{"compound": "(1 0 0) LuHOSe surface", "space_group": "#11", "system": "film 5.1 angstroms in thickness", "method": "optPBE-vdW", "remark": "doubtful: it includes the strain energy of another functional's geometry", "surface energy [J/m2]": 0.55}